First-principles data

tetragonal ordered InP0.5As0.5 in P-4m2, tetragonal, +3% uniaxial deformation along [100] by MACE-MPA-0 (machine-learned potential) -> E_strained − E_unstrained 5.144 meV atom⁻¹, uniaxial stress (+ tensile, − compressive) 1.933 GPa